First-principles data

Calculations on a silicon antisite on the zirconium site in ZrSi2 [#63] with PBEsol + dilute-defect thermodynamics (remark: not checked against measurements) yield a low-temperature effective formation energy at exact stoichiometry of 1.81 eV.
With PBEsol + dilute-defect thermodynamics, we obtain for a titanium interstitial in TiSi2 [#63] (after kicking one silicon atom out of its site) (remark: not checked against measurements) a low-temperature effective formation energy at exact stoichiometry of 6.02 eV.
Calculations on a tantalum interstitial in TaSi2 [#180] with r2SCAN + dilute-defect thermodynamics (remark: not checked against measurements; may not be converged with the cell's size) yield a low-temperature effective formation energy at exact stoichiometry of 6.97 eV.
Calculations on a platinum antisite on the aluminum site in Pt2Al3 [#164] (Al 1a site) with RPBE + dilute-defect thermodynamics (remark: not checked against measurements) yield a low-temperature effective formation energy at exact stoichiometry of 2.63 eV.
Calculations on interstitial Ru in RuAl [Pm-3m] with RPBE + dilute-defect thermodynamics (remark: not checked against measurements; a host atom left its site as it relaxed; may not be converged with the cell's size) yield a low-temperature effective formation energy at exact stoichiometry of 5.24 eV.
With r2SCAN + dilute-defect thermodynamics, we obtain for a silicon antisite on the rhodium site in RhSi [#198] (remark: not checked against measurements; may not be converged with the cell's size) a low-temperature effective formation energy at exact stoichiometry of 3.44 eV.
With RPBE + dilute-defect thermodynamics, we obtain for an aluminum antisite on the tungsten site in Al5W [#182] (remark: not checked against measurements) a low-temperature effective formation energy at exact stoichiometry of 1.38 eV.
Calculations on Pd vacancy in PdSi [Pnma] with RPBE + dilute-defect thermodynamics (remark: not checked against measurements) yield a low-temperature effective formation energy at exact stoichiometry of 0.75 eV.
With PBEsol + dilute-defect thermodynamics, we obtain for a vacant aluminum site in Al3Ta [#139] (Al 4d site, D0_22 structure) (remark: not checked against measurements) a low-temperature effective formation energy at exact stoichiometry of 1.96 eV.
With RPBE + dilute-defect thermodynamics, we obtain for a vacant silicon site in CoSi2 [#225] (remark: not checked against measurements) a low-temperature effective formation energy at exact stoichiometry of 1.97 eV.
With r2SCAN + dilute-defect thermodynamics, we obtain for a tungsten interstitial in WSi2 [#139] (remark: not checked against measurements; a host atom left its site as it relaxed; may not be converged with the cell's size) a low-temperature effective formation energy at exact stoichiometry of 9.91 eV.
With PBEsol + dilute-defect thermodynamics, we obtain for Al on Zr's site in Zr3Al [Pm-3m] (remark: not checked against measurements) a low-temperature effective formation energy at exact stoichiometry of 0.87 eV.
Calculations on a vacant aluminum site in Al6Re [#63] (8g Wyckoff site of Al) with PBEsol + dilute-defect thermodynamics (remark: not checked against measurements) yield a low-temperature effective formation energy at exact stoichiometry of 2.28 eV.
Calculations on a vacant aluminum site in Al2Ti [#65] (Al at 4j, with b > a) with r2SCAN + dilute-defect thermodynamics (remark: not checked against measurements) yield a low-temperature effective formation energy at exact stoichiometry of 2.36 eV.
Calculations on Si vacancy in NbSi2 [P6222] with PBEsol + dilute-defect thermodynamics (remark: not checked against measurements) yield a low-temperature effective formation energy at exact stoichiometry of 2.48 eV.
With RPBE + dilute-defect thermodynamics, we obtain for interstitial Ni in Ni2Al3 [P-3m1] (remark: not checked against measurements) a low-temperature effective formation energy at exact stoichiometry of 0.56 eV.
Calculations on a vacant aluminum site in Al8Mo3 [#12] (Al on Wyckoff site 4i with its nearest neighbor (Al) at 2.65 Å, monoclinic β = 101°) with r2SCAN + dilute-defect thermodynamics (remark: not checked against measurements) yield a low-temperature effective formation energy at exact stoichiometry of 2.17 eV.
With r2SCAN + dilute-defect thermodynamics, we obtain for a molybdenum interstitial in Mo3Al [#223] (remark: not checked against measurements; may not be converged with the cell's size) a low-temperature effective formation energy at exact stoichiometry of 7.87 eV.
Calculations on an aluminum antisite on the osmium site in Os2Al3 [#139] with r2SCAN + dilute-defect thermodynamics (remark: not checked against measurements) yield a low-temperature effective formation energy at exact stoichiometry of 1.32 eV.